Calculated properties

1. Zr2Sn2SbTe (P4/nmm, No. 129): r2SCAN theoretical density 7.64 g/cm3, atomization energy per atom 4.46 eV/atom, electronic DOS g(EF) 0.214 per eV per atom
2. Ge4Te3Se (R3m): r²SCAN+rVV10 theoretical density 5.92 g/cm3, E_compound − E_competing phases 47 meV atom⁻¹, atomization energy per atom 3.37 eV/atom